According to DFT-PBEsol, an ultrathin sheet of CdGeBrCl5 has a mean NN distance of 2.372 angstrom, a distance between the outermost atomic planes of 2.893 angstrom, an a-axis lattice constant of 6.337 angstrom, a b of 6.394 angstrom, a mean nearest-neighbour (NN) distance of bromine for a coordination number of 2 of 2.593 angstrom and a mean nearest-neighbour (NN) distance of chlorine for a coordination number of 2 of 2.466 angstrom.